Calculations on NbTaLi2O6 (R3, No. 146) with WC (remark: doubtful: it includes the strain energy of another functional's geometry) yield an enthalpy of mixing ΔH_mix from the R3c end members LiNbO3 and LiTaO3 of 2.385 meV atom⁻¹.